Simulation summary

With r2SCAN+rVV10, we obtain for O8TiW2 (space group C2/c, #15) a ρ of 7.03 g/cm3, a ΔE vs. competing phases of 102 meV atom⁻¹ and an energy of cohesion of 6.56 eV/atom. With DFT-r2SCAN, we obtain for H4Ti3 (space group Fd-3m, #227) a ρ of 3.96 g/cm3, a ΔE vs. competing phases of 38 meV atom⁻¹, an energy of cohesion of 3.78 eV/atom and a total DOS at the Fermi energy of 0.04 per eV per atom. With rev-vdW-DF2, we obtain for GeLiSr2 (space group R3m, #160) a ρ of 3.07 g/cm3, a ΔE vs. competing phases of 73 meV atom⁻¹ and a total DOS at the Fermi energy of 0.71 per eV per atom. Calculations on Ge2Rh2Sr (space group I4/mmm, #139) with DFT-r2SCAN yield a ρ of 7.63 g/cm3, a ΔE vs. competing phases of -110 meV atom⁻¹, an energy of cohesion of 4.93 eV/atom and a total DOS at the Fermi energy of 0.26 per eV per atom. Calculations on Sc9Ga3O2 (space group P-3m1) with DFT-r2SCAN yield a ρ of 4.31 g/cm3, a ΔE vs. competing phases of 23 meV atom⁻¹, an energy of cohesion of 4.86 eV/atom and a total DOS at the Fermi energy of 0.51 per eV per atom. Calculations on CdO5Se2 (space group C2/c, #15) with DFT-r2SCAN yield a ρ of 4.79 g/cm3, a ΔE vs. competing phases of -11 meV atom⁻¹ and an energy of cohesion of 3.52 eV/atom. With DFT-r2SCAN, we obtain for NiAs-type titanium monoantimonide a ρ of 6.39 g/cm3, a ΔE vs. competing phases of -54 meV atom⁻¹, an energy of cohesion of 4.18 eV/atom and a total DOS at the Fermi energy of 0.77 per eV per atom. Calculations on Li2S3Si (space group Cmc2_1, #36) with DFT-r2SCAN yield a ρ of 1.95 g/cm3, a ΔE vs. competing phases of -9 meV atom⁻¹ and an energy of cohesion of 3.99 eV/atom. Measurements on it find a density of 1.97 g/cm³ (equilibrium orthorhombic, calculated from lattice parameters). Calculations on MgSb2Se4 (space group R-3m) with r2SCAN+rVV10 yield a ρ of 5.43 g/cm3, a ΔE vs. competing phases of 29 meV atom⁻¹ and an energy of cohesion of 3.20 eV/atom. With r2SCAN+U, we obtain for potassium tetrachromate (K2Cr4O13) (space group Pc, #7) a ρ of 2.72 g/cm3 and a ΔE vs. competing phases of 40 meV atom⁻¹. When it is measured, the density is 2.66 g/cm³ (X-ray density, X-ray diffraction). With DFT-r2SCAN, we obtain for BiSe3Tb (space group R3m, #160) a ρ of 6.76 g/cm3 and a ΔE vs. competing phases of 36 meV atom⁻¹. Calculations on Na3S8Sn4 (space group C2/m, #12) with r2SCAN+rVV10 yield a ρ of 3.89 g/cm3, a ΔE vs. competing phases of 76 meV atom⁻¹, an energy of cohesion of 3.56 eV/atom and a total DOS at the Fermi energy of 0.50 per eV per atom. With DFT-PBEsol, we obtain for Zr6Sn2O (space group P4/mnc) a ρ of 7.59 g/cm3, a ΔE vs. competing phases of 90 meV atom⁻¹ and a total DOS at the Fermi energy of 0.56 per eV per atom. Calculations on Ga2SZr4 (space group C2/m, #12) with DFT-r2SCAN yield a ρ of 6.52 g/cm3, a ΔE vs. competing phases of 30 meV atom⁻¹, an energy of cohesion of 5.43 eV/atom and a total DOS at the Fermi energy of 0.69 per eV per atom. Calculations on Ca7O2Tl3 (space group Cmmm, #65) with vdW-DF-cx yield a ρ of 5.59 g/cm3, a ΔE vs. competing phases of 8 meV atom⁻¹ and a total DOS at the Fermi energy of 0.36 per eV per atom. Calculations on CuO2Pd (space group Pmmm, #47) with DFT-r2SCAN yield a ρ of 7.19 g/cm3, a ΔE vs. competing phases of 47 meV atom⁻¹, an energy of cohesion of 4.08 eV/atom and a total DOS at the Fermi energy of 0.28 per eV per atom. Calculations on Ba8Bi4O3 (space group I4/mmm, #139) with r2SCAN+rVV10 yield a ρ of 6.27 g/cm3, a ΔE vs. competing phases of 96 meV atom⁻¹, an energy of cohesion of 4.22 eV/atom and a total DOS at the Fermi energy of 0.67 per eV per atom. Calculations on Er2EuS4 (space group Pnma, #62) with DFT-r2SCAN yield a ρ of 6.20 g/cm3 and a ΔE vs. competing phases of -35 meV atom⁻¹. Experimentally, it has a density of 6.18 g/cm³ (CaFe2O4 type, single crystal, X-ray). Calculations on Hg3Pb4 (space group I4/mmm, #139) with DFT-r2SCAN yield a ρ of 12.09 g/cm3, a ΔE vs. competing phases of 26 meV atom⁻¹, an energy of cohesion of 1.78 eV/atom and a total DOS at the Fermi energy of 0.42 per eV per atom. With DFT-r2SCAN, we obtain for In4Se3 (space group Pnnm) a ρ of 5.78 g/cm3, a ΔE vs. competing phases of 17 meV atom⁻¹ and an energy of cohesion of 3.02 eV/atom. With r2SCAN+rVV10, we obtain for Ba2ClInO3 (space group P4/nmm, #129) a ρ of 5.90 g/cm3, a ΔE vs. competing phases of -32 meV atom⁻¹ and an energy of cohesion of 5.09 eV/atom. With DFT-r2SCAN, we obtain for VS (space group Pnma) (no spin) a ρ of 5.10 g/cm3, an energy of cohesion of 4.85 eV/atom and a total DOS at the Fermi energy of 0.896 per eV per atom. Measurements on VS (hexagonal, P63/mmc) find a density of 4.89 g/cm³ (theoretical density). Calculations on FeLi6Ni9O20 (space group P-1, #2) with r2SCAN+U yield a ρ of 4.64 g/cm3 and a ΔE vs. competing phases of 58 meV atom⁻¹. With DFT-r2SCAN, we obtain for In2O7Ti2 (space group Pnma, #62) a ρ of 5.90 g/cm3, a ΔE vs. competing phases of 71 meV atom⁻¹ and an energy of cohesion of 5.68 eV/atom. With r2SCAN+rVV10, we obtain for wurtzite zinc telluride a ρ of 5.68 g/cm3, a ΔE vs. competing phases of 6 meV atom⁻¹ and an energy of cohesion of 2.60 eV/atom. When ZnTe (F-43m) is measured, the cohesive energy is 106.3 kcal/mol. When ZnTe (zincblende, F-43m) is measured, the density is 5.7 g/cm³. Calculations on kesterite Cu2GeTe4Zn with r2SCAN+rVV10 yield a ρ of 6.02 g/cm3, a ΔE vs. competing phases of 11 meV atom⁻¹ and an energy of cohesion of 3.21 eV/atom. Experiment gives Cu2GeTe4Zn (stannite, I-42m) a density of 6.067 g/cm³ (300 K, X-ray). With DFT-r2SCAN, we obtain for AgZnGaS3 (space group Cm) a ρ of 4.49 g/cm3, a ΔE vs. competing phases of 22 meV atom⁻¹ and an energy of cohesion of 3.39 eV/atom. With DFT-r2SCAN, we obtain for B4Ba2Se13 (space group P2_1/c, #14) a ρ of 4.61 g/cm3, a ΔE vs. competing phases of -9 meV atom⁻¹ and an energy of cohesion of 3.92 eV/atom. With r2SCAN+rVV10, we obtain for InScSe3 (space group Cmc2_1, #36) a ρ of 5.16 g/cm3, a ΔE vs. competing phases of 62 meV atom⁻¹ and an energy of cohesion of 4.26 eV/atom. Calculations on B27 CuY with r2SCAN+rVV10 yield a ρ of 5.97 g/cm3, a ΔE vs. competing phases of -38 meV atom⁻¹, an energy of cohesion of 4.47 eV/atom and a total DOS at the Fermi energy of 0.60 per eV per atom. With DFT-r2SCAN, we obtain for Zr5Ga3 (space group P63/mcm) a ρ of 6.75 g/cm3, a ΔE vs. competing phases of 4 meV atom⁻¹, an energy of cohesion of 5.20 eV/atom and a total DOS at the Fermi energy of 0.63 per eV per atom. Calculations on Al2SnO4 (space group Ama2) with DFT-r2SCAN yield a ρ of 3.99 g/cm3, a ΔE vs. competing phases of 82 meV atom⁻¹ and an energy of cohesion of 5.80 eV/atom.